Computed values

At the RPBE//rev-vdW-DF2 level, WCl6 adsorbed on the silicon-terminated (112) face of tetragonal WSi2 already carrying 14.5 silicon adatoms per square nanometer (periodic surface cell of 1.24 square nanometres) (remark: the same calculation in rev-vdW-DF2 missed its lab check on clean surfaces; the layer rearranges into a lower form than its reference; an adsorbed state may be short-lived; the search may have missed a lower arrangement of the layer) shows an adsorption energy (negative if bound) of -1.16 eV and a change in adsorption energy from the clean surface (positive if weaker) of 0.13 eV.